First-principles data

The reaction O-[C4H12NSi]* + MoOF4 → O-MoOF3* + [C4H12NSi]F at a full inhibitor layer of bis(dimethylamino)dimethylsilane (bound by SiMe2(NMe2)2 + H* → SiC4H12N* + C2H7N; 1.8 per nm²) on amorphous Al2O3 with 7.2 OH per nm² (1.11 nm² cell, gas at 10 Pa) was studied in transition-state theory on HSE06-D3(BJ)//r²SCAN+rVV10 (remark: not checked against measurements; from a constrained structure, not a true saddle; one patch of a glass that a learned potential made; other bonds change too; the slab has a lower form; with estimated vibrations), where its log10 of the net rate per site in s⁻¹, ignoring competing reactions (250 °C) equals -5.6, its log10 of the net rate per site in s⁻¹, ignoring competing reactions (400 °C) equals -4.4 and its log10 of the net rate per site in s⁻¹, ignoring competing reactions (550 °C) equals -3.6. Within transition-state theory on optB88-vdW//r²SCAN+rVV10, the reaction MoO2Cl2 → MoO2Cl2* (between the inhibitors) at a full inhibitor layer of ethanol (bound by EtOH → C2H5O* + ½ H2; 5.7 per nm²), less one molecule per cell, on clean Ru(0001) (1.57 nm² supercell, gas pressure 10 Pa) (remark: not checked against measurements; from a constrained structure, not a true saddle; the adsorbed precursor is ionized, so this holds only at about one per cell; the inhibitors move aside, over an unknown barrier; the product can fall back, so it assumes a further step that takes 1 s; the top may be a constrained point on the way into the layer; with estimated vibrations) is found to have a log10 of the net rate per site in s⁻¹, ignoring competing reactions (250 °C) of 4.2, a log10 of the net rate per site in s⁻¹, ignoring competing reactions (400 °C) of 1.6 and a log10 of the net rate per site in s⁻¹, ignoring competing reactions (550 °C) of -1.1. The reaction N-H* + HfCl4 → N-HfCl3* + HCl at a full inhibitor layer of butylamine (bound by BuNH2 → C4H11N*; 1.7 per nm²) on amorphous Si3N4 with 4.3 NH2 and 4.3 NH per 100 Å² of surface (1.16 nm² supercell, gas pressure 10 Pa) was studied in transition-state theory on r²SCAN+rVV10 (remark: not checked against measurements; its edge-sharing tetrahedra may be unusually reactive; no saddle was found; one patch of a glass that a learned potential made; the products lie above the transition state; the slab has a lower form; with estimated vibrations), where its log10 of the net rate per site in s⁻¹, ignoring competing reactions (150 °C) equals 3.4, its log10 of the net rate per site in s⁻¹, ignoring competing reactions (250 °C) equals 4.1 and its log10 of the net rate per site in s⁻¹, ignoring competing reactions (350 °C) equals 4.1. Within transition-state theory on HSE06-D3(BJ)//r²SCAN+rVV10, the reaction [C4H9O3P]H* + Mo(NtBu)2(NMe2)2 → [C4H9O3P]Mo(NtBu)2(NMe2)* + HNMe2 (Mo(NtBu)2(NMe2)2 = bis(tert-butylimido)bis(dimethylamido)molybdenum) at a full inhibitor layer of butylphosphonic acid (bound by BuPO3H2 + OH* → PC4H10O3* + H2O; 3.4 per nm²), less one molecule per cell, on amorphous SiO2 with 4.1 OH per 100 Å² of surface (1.45 nm² supercell, gas pressure 10 Pa) (remark: not checked against measurements; a chelated product may be lower; a lower path may exist; from a constrained structure, not a true saddle; one patch of a glass that a learned potential made; the slab has a lower form; the top may be a constrained point on the way into the layer; with estimated vibrations) is found to have a log10 of the net rate per site in s⁻¹, ignoring competing reactions (150 °C) of -1.4, a log10 of the net rate per site in s⁻¹, ignoring competing reactions (250 °C) of -2.7 and a log10 of the net rate per site in s⁻¹, ignoring competing reactions (350 °C) of -3.5. Within transition-state theory on rev-vdW-DF2//r²SCAN+rVV10, the reaction [C4H7O]* + HfCl4 → Cl* + [C4H7O]HfCl3* at a full inhibitor layer of butanoic acid (bound by nPrCOOH → C4H7O* + O* + ½ H2; 4.0 per nm²) on clean W(110) (1.48 nm² supercell, gas pressure 10 Pa) (remark: not checked against measurements; the product can fall back, so it assumes a further step that takes 1 s; with estimated vibrations) is found to have a log10 of the net rate per site in s⁻¹, ignoring competing reactions (150 °C) of -9.7, a log10 of the net rate per site in s⁻¹, ignoring competing reactions (250 °C) of -10.5 and a log10 of the net rate per site in s⁻¹, ignoring competing reactions (350 °C) of -11.0. The reaction O-[C5H13O2Si]* + MoO2Cl2 → O-MoOCl2(O[C5H13O2Si])* at a full inhibitor layer of trimethoxy(propyl)silane (bound by Si(nPr)(OMe)3 + H* → SiC5H13O2* + CH4O; 2.5 per nm²) on amorphous HfO2 with 6.7 OH per 100 Å² of surface (1.19 nm² supercell, gas pressure 10 Pa) was studied in transition-state theory on r²SCAN+rVV10 (remark: not checked against measurements; an unconfirmed saddle; one patch of a glass that a learned potential made; the product can fall back, so it assumes a further step that takes 1 s; with estimated vibrations), where its log10 of the net rate per site in s⁻¹, ignoring competing reactions (250 °C) equals -10.8, its log10 of the net rate per site in s⁻¹, ignoring competing reactions (400 °C) equals -11.5 and its log10 of the net rate per site in s⁻¹, ignoring competing reactions (550 °C) equals -11.9. Within transition-state theory on rev-vdW-DF2//r²SCAN+rVV10, the reaction MoO2Cl2 → MoO2Cl* + Cl* at a full inhibitor layer of butyltrihydroxysilane (bound by Si(nBu)(OH)3 → SiC4H11O3* + ½ H2; 5.6 per nm²), less one molecule per cell, on bare TiN(100) (1.78 nm² cell, gas at 10 Pa) (remark: not checked against measurements; from a constrained structure, not a true saddle; the product can fall back, so it assumes a further step that takes 1 s; with estimated vibrations) is found to have a log10 of the net rate per site in s⁻¹, ignoring competing reactions (250 °C) of -13.9, a log10 of the net rate per site in s⁻¹, ignoring competing reactions (400 °C) of -14.0 and a log10 of the net rate per site in s⁻¹, ignoring competing reactions (550 °C) of -14.0.